Simulation summary

Cs2HgPbSe4 (I-4, No. 82) by r²SCAN (remark: without LO-TO splitting) → highest zone-center phonon frequency 192 cm-1
BaSnF6 (Fm-3m, No. 225), -1.6% biaxial strain parallel to (001) by PBEsol (remark: without LO-TO splitting) → highest zone-center phonon frequency 603 cm-1
SnZn4Se5 (Imm2, No. 44) by r²SCAN (remark: without LO-TO splitting) → highest zone-center phonon frequency 223 cm-1
ZrNiGe (P4/nmm, No. 129) by PBEsol (remark: without LO-TO splitting) → highest zone-center phonon frequency 274 cm-1
Cu4As (I4/m), -2.4% uniaxial strain along [110] by r²SCAN (remark: without LO-TO splitting) → highest zone-center phonon frequency 210 cm-1
ScCu2Ga3 (P6/mmm, No. 191) by PBEsol (remark: without LO-TO splitting) → highest zone-center phonon frequency 315 cm-1
ordered GaP0.25As0.75 (Amm2, No. 38) by r²SCAN (remark: without LO-TO splitting) → highest zone-center phonon frequency 345 cm-1
Al2SSe2 (Imm2, No. 44) by PBEsol (remark: without LO-TO splitting) → highest zone-center phonon frequency 477 cm-1
H4SnP2F2 (C2/m, No. 12), -1% biaxial strain parallel to (001) by r²SCAN+D3(BJ) (remark: without LO-TO splitting) → highest zone-center phonon frequency 2490 cm-1
CdSnSb2 (I-42d, No. 122), +2.4% biaxial strain parallel to (100) by SG4 (remark: doubtful: differences from other cells or methods may come from unequal k-meshes, smearings or other settings; without LO-TO splitting) → highest zone-center phonon frequency 175 cm-1
LiBaSeH (P4/nmm) by r²SCAN (remark: without LO-TO splitting) → highest zone-center phonon frequency 661 cm-1
MgCuAl4 (C2/m, No. 12) by PBEsol (remark: without LO-TO splitting) → highest zone-center phonon frequency 345 cm-1
Ta2O5 (Cmmm), -1% biaxial strain in the (001) plane by PBEsol (remark: without LO-TO splitting) → highest zone-center phonon frequency 901 cm-1
ordered Mg0.5Cd0.5O (R-3m, No. 166) by r²SCAN (remark: without LO-TO splitting) → highest zone-center phonon frequency 518 cm-1
Na3AuC4N4 (R3c, No. 161) by r²SCAN (remark: without LO-TO splitting) → highest zone-center phonon frequency 2155 cm-1
AlZrZn2 (Amm2) by PET-OMAD-S (machine-learned potential) (remark: without LO-TO splitting) → highest zone-center phonon frequency 262 cm-1
Li2TlBiBr6 (R-3, No. 148) by PBEsol (remark: without LO-TO splitting) → highest zone-center phonon frequency 248 cm-1
Sn2HfGeN4 (Cm, No. 8), +3% strain applied along the [010] axis by PBEsol (remark: without LO-TO splitting) → highest zone-center phonon frequency 752 cm-1
CrPt (P4/mmm, No. 123) by PBEsol (remark: not the ground state; without LO-TO splitting) → highest zone-center phonon frequency 220 cm-1
ScRu3C (Pm-3m, No. 221) by SOGGA (remark: without LO-TO splitting) → highest zone-center phonon frequency 576 cm-1
MgLuNO (Pmma) by HSE06 (remark: without LO-TO splitting) → highest zone-center phonon frequency 554 cm-1
V2SiMoC4 (P3m1, No. 156) by PBEsol (remark: without LO-TO splitting) → highest zone-center phonon frequency 738 cm-1
CuIn3As2S2 (P-4m2, No. 115) by HSE06 (remark: without LO-TO splitting) → highest zone-center phonon frequency 299 cm-1
ordered Sn0.25Si0.25Ge0.5 (Pm, No. 6), -1% strain applied along the [010] axis by PBEsol (remark: without LO-TO splitting) → highest zone-center phonon frequency 376 cm-1